Simulation summary

TaVCoPt in Pmmm / r²SCAN / number of electrons in occupied 5d states per Ta atom 4.1 / tantalum 5d band centre (filled states only, Fermi level at zero) -2.93 eV / number of electrons in occupied 3d states per V atom 3.9 / vanadium 3d band centre (filled states only, Fermi level at zero) -1.93 eV / number of electrons in occupied 3d states per Co atom 7.8 / cobalt 3d band centre (filled states only, Fermi level at zero) -2.16 eV
C15 CaPd₂ in Fd-3m / r²SCAN / number of electrons in occupied 4d states per Pd atom 9.5 / palladium 4d band centre (filled states only, Fermi level at zero) -2.83 eV
La₂Rh₄Sn₃Sb in P-4m2 / r²SCAN / number of electrons in occupied 5d states per La atom 2.0 / lanthanum 5d band centre (filled states only, Fermi level at zero) -2.42 eV / number of electrons in occupied 4f states per La atom 0.2 / lanthanum 4f band centre (filled states only, Fermi level at zero) -1.69 eV / number of electrons in occupied 4d states per Rh atom 8.5 / rhodium 4d band centre (filled states only, Fermi level at zero) -2.52 eV
C₁₀H₈Br₂CdI₂N₂ in P2₁/c / r2SCAN+rVV10 / number of electrons in occupied 2p states per N atom 3.6 / VBM-referenced center of mass of the occupied N 2p partial DOS -4.86 eV / number of electrons in occupied 1s states per H atom 0.7 / VBM-referenced center of mass of the occupied H 1s partial DOS -6.63 eV / number of electrons in occupied 4d states per Cd atom 10 / VBM-referenced center of mass of the occupied Cd 4d partial DOS -7.54 eV
SrRh6B4 in P6/mmm / r²SCAN / number of electrons in occupied 4d states per Rh atom 8.2 / rhodium 4d band centre (filled states only, Fermi level at zero) -2.55 eV / number of electrons in occupied 2p states per B atom 2.3 / boron 2p band centre (filled states only, Fermi level at zero) -3.92 eV
CaAgAuGa₂ in Imm2 / r²SCAN / number of electrons in occupied 4p states per Ga atom 2.6 / gallium 4p band centre (filled states only, Fermi level at zero) -3.02 eV
ordered Ba₀.₈Ca₀.₂TiO₃ in P4/mmm / r²SCAN / number of electrons in occupied 5p states per Ba atom 5.9 / VBM-referenced center of mass of the occupied Ba 5p partial DOS -10.07 eV / number of electrons in occupied 3d states per Ti atom 2.0 / VBM-referenced center of mass of the occupied Ti 3d partial DOS -3.12 eV / number of electrons in occupied 2p states per O atom 5.1 / VBM-referenced center of mass of the occupied O 2p partial DOS -2.11 eV
Zr₆CO in P-31c / r²SCAN / number of electrons in occupied 4d states per Zr atom 2.9 / zirconium 4d band centre (filled states only, Fermi level at zero) -1.54 eV / number of electrons in occupied 2p states per C atom 3.3 / carbon 2p band centre (filled states only, Fermi level at zero) -3.17 eV / number of electrons in occupied 2p states per O atom 4.9 / oxygen 2p band centre (filled states only, Fermi level at zero) -6.85 eV